Simulation summary

ErZn12 in I4/mmm by r2SCAN (remark: 4f levels left out) => calculated band gap 0.00 eV
Pd6Cu2Si in P4_2/mnm by r2SCAN => mean net atomic charge of Pd from Bader analysis -0.27 e, mean net atomic charge of Cu from Bader analysis 0.29 e, mean net atomic charge of Si from Bader analysis 1.03 e
NiPt3Ge2 in Ibam by r2SCAN => plasma frequency 2.96 eV, root-mean-square Fermi velocity 4.94 ×10⁵ m/s, ρλ 30.7 ×10⁻¹⁶ Ω m², smallest principal plasma frequency 2.57 eV, maximum plasma frequency 3.33 eV, resistivity scaling figure of merit ρλ for the best axis 22.4 ×10⁻¹⁶ Ω m²
Tl4Y3UTe8 in R-3m by r2SCAN+rVV10 => mean atoms-in-molecules (AIM) basin volume for Tl 32.1 Å3, mean atoms-in-molecules (AIM) basin volume for Y 16.7 Å3, mean atoms-in-molecules (AIM) basin volume for U 24.2 Å3, mean atoms-in-molecules (AIM) basin volume for Te 43.9 Å3